Computed values

According to HSE06, C<sub>14</sub>H<sub>21</sub>NO<sub>2</sub>S [P1, #1] has a theoretical band gap of 4.99 eV. At the r2SCAN+U level, CaFeO<sub>6</sub>Ti<sub>2</sub> [P4<sub>2</sub>/nmc, #137] shows a net moment of 0.40 μB per atom. According to r²SCAN, Al<sub>2</sub>MnRu [P4/mmm, #123] has a states at the Fermi level of 0.23 per eV per atom. At the r²SCAN level, A15 trichromium silicide shows a reflectance (450 nm) of 62 %, a reflectance (550 nm) of 61 %, a reflectance (633 nm) of 62 % and a reflectance (650 nm) of 62 %. According to r²SCAN, CrPS [P2<sub>1</sub>3, #198] has a magnetisation of 0.71 T. According to r2SCAN+rVV10, RbC<sub>6</sub>HO<sub>4</sub>Cl<sub>2</sub>·2H<sub>2</sub>O [P2<sub>1</sub>/c, #14] has a shear modulus of 9.9 GPa, a Young's modulus of 25.8 GPa, a Poisson ratio of 0.31, a density of 2.33 g/cm³, a hydrostatic bulk modulus of 19.3 GPa and a universal anisotropy index of 3.6. At the r2SCAN+rVV10 level, C<sub>16</sub>H<sub>16</sub>FNO<sub>3</sub> [P2<sub>1</sub>, #4] shows an energy above hull of 277 meV/atom, a cohesive energy of 4.92 eV/atom and a density of 1.41 g/cm³. According to r2SCAN+rVV10, Be(NO<sub>3</sub>)<sub>2</sub>·4H<sub>2</sub>O [I-42d, #122] has an electron density of states mass of 10 m_e, an effective density of conduction states at 300 K of 8.5e+20 per cm³, a distance to the next conduction band of 0.00 eV, a hole mass of 12 m_e, a hole density of states mass of 8.8 m_e and an effective density of valence states at 300 K of 6.5e+20 per cm³. At the r²SCAN level, N<sub>3</sub>ReSr [C2/c, #15] shows an energy of formation of -0.69 eV per atom. According to r2SCAN+rVV10, BrClNi<sub>2</sub>Se<sub>2</sub> [Pmm2, #25] has an energy of formation of -0.52 eV per atom. At the r²SCAN level, Al<sub>3</sub>Zn [R-3m, #166] shows a permittivity at 633 nm (ε1) of -45 and a permittivity at 633 nm (ε2) of 34. At the r²SCAN level, NiPtZn3Sn2 [P63/mmc] shows a states at the Fermi level of 0.26 per eV per atom. According to r²SCAN, O<sub>8</sub>RbSe<sub>2</sub>Tl [R-3, #148] has an electron mass (in the ab plane) of 0.58 m_e and an electron mass (along c) of 1.1 m_e. According to r2SCAN shifted to the HSE06 gap, H<sub>6</sub>LiMgRh [P-43m, #215] has a refractive index at long wavelengths of 2.13, an electronic permittivity of 4.56, a refractive index at 589 nm of 2.20, a Abbe number of 24, an onset of direct absorption at 1 per μm of 4.84 eV and a theoretical onset above band gap of 0.99 eV. According to r2SCAN+U+rVV10, Cs3TlFe2Cl8 [C2] has a band centre from the valence band top (filled shells, Fe 3d) of -3.51 eV, an electrons per atom (filled shells, Cl 3p) of 5.7 and a band centre from the valence band top (filled shells, Cl 3p) of -2.42 eV. At the r²SCAN level, CuInTiZr [P4mm, #99] shows a mean Bader charge (Zr) of 1.01 e, a mean Bader charge (Ti) of 1.08 e, a mean Bader charge (Cu) of -1.20 e and a mean Bader charge (In) of -0.89 e.